| compound | space group | theory | Hill shear modulus [GPa] | VRH-averaged elastic modulus E [GPa] | Poisson's ratio (Voigt–Reuss–Hill average) | longitudinal sound velocity vl (polycrystalline) [km s⁻¹] | S-wave velocity of the polycrystalline material [km s⁻¹] | Debye temperature from elastic constants [K] |
|---|---|---|---|---|---|---|---|---|
| Zn2HgCdSe4 | Amm2 | PET-OMat-S (machine-learned potential) | 20.15 | 53.14 | 0.319 | 3.588 | 1.851 | 206.2 |